Calculated properties

Mg2Ti4CN in P-3m1 by MACE-MPA-0 (machine-learned potential) -> bulk modulus 119 GPa
GaB3As3Sb in P3m1 by SevenNet-0+D3(BJ) (machine-learned potential) -> lowest optical phonon frequency at Γ (imaginary shown as negative) 53.03 cm⁻¹
NbAu5 in Cmmm, -2.4% uniaxial strain along [001] by HSE06 -> lowest optical phonon frequency at Γ (imaginary shown as negative) 50.53 cm⁻¹
ZrAuGa in F-43m, uniaxial strain ∥ [001]: +0.75% by DD-PBE0 -> computed band-gap energy 0.74 eV
AlBN2 in R3m, uniaxial strain ∥ [0001]: -1.5% by PBEsol (remark: without LO-TO splitting) -> highest-frequency Γ mode without LO–TO splitting 1178 cm⁻¹
ordered Ta2Si0.25Ge0.75 in P422 by TM -> V/N 16.4 Å3/atom
TiSi4C5 in Imm2 by PET-OMat-S (machine-learned potential) (remark: without LO-TO splitting) -> highest-frequency Γ mode without LO–TO splitting 831 cm⁻¹
Gd2CN2O2 in P-3m1 by r2SCAN -> computed band-gap energy 3.95 eV